LuNbSe4, free-standing 2D crystal, uniaxial ΔL/L0 = +1.5% along the in-plane direction orthogonal to a shortest lattice vector | DFT-PBE | workfunction: 5.72 eV